Compound  Symmetry  System  Method  Computed energy gap [eV]  measured
tetragonal yttrium scandium indium nitride YScIn2N4  I4/mmm  at 8 GPa  TASK  1.16  -
tetragonal hafnium zirconium lead oxide HfZr2PbO8  I-42m  at 2.5 GPa  DFT-HSE06  3.63  -
rock salt ZnO  Fm-3m  ε_[111] = -1.5%, uniaxial  DFT-HSE06  2.76  unstrained ZnO (P63mc): band gap 3.2 eV (bulk)
ZrSn6  Fm-3m  on the lattice of ZrIn6  AM05  0.00  -